{"formula": "BaCr2O5", "sg": "C2/m", "xc": "r²SCAN", "net magnetization [Bohr magnetons per atom]": 0.50}
{"formula": "Mn2PCl", "sg": "#99", "xc": "LDA", "net magnetization [Bohr magnetons per atom]": 0.00}
{"formula": "CrBaSb2", "sg": "#139", "case": "uniaxial strain ε = -1.5% along [001]", "xc": "GGA-PBE", "net magnetization [Bohr magnetons per atom]": 0.00}
{"formula": "Nb2TiVSe8", "sg": "C2/m", "case": "+0.75% biaxial strain in the (001) plane", "xc": "GGA-PBEsol", "net magnetization [Bohr magnetons per atom]": 0.18}
{"formula": "HfCrSb2", "sg": "P-3m1", "xc": "GGA-PBE", "remark": "not the ground state", "net magnetization [Bohr magnetons per atom]": 0.68}
{"formula": "Al4PtCoIr2", "sg": "#65", "xc": "LDA", "net magnetization [Bohr magnetons per atom]": 0.07}
{"formula": "Nb4VSe8", "sg": "P63/mmc", "case": "at 4 GPa", "xc": "r²SCAN", "net magnetization [Bohr magnetons per atom]": 0.14}
{"formula": "CoPO4", "sg": "P3121", "xc": "GGA-PBE", "net magnetization [Bohr magnetons per atom]": 0.67}
{"formula": "AlMnW2O8", "sg": "#7", "xc": "PBE+U", "net magnetization [Bohr magnetons per atom]": 0.00}
{"formula": "LaFeO3 (lanthanum orthoferrite)", "sg": "#221", "case": "in the unit cell of LaAlO3", "expt.": "unstrained LaFeO3 (orthorhombic perovskite, Pnma): saturation moment per atom = 0.0088 μB (single crystal, in a saturating field, weak ferromagnetic moment of canted antiferromagnet, bulk)", "xc": "r²SCAN", "net magnetization [Bohr magnetons per atom]": 0.70}
{"formula": "Fe3Pt2Co3", "sg": "P-4m2", "case": "+1% biaxial strain in the (001) plane", "xc": "revPBE", "net magnetization [Bohr magnetons per atom]": 1.78}
{"formula": "CaMg2Fe2O5", "sg": "Cm", "xc": "r²SCAN", "net magnetization [Bohr magnetons per atom]": 0.00}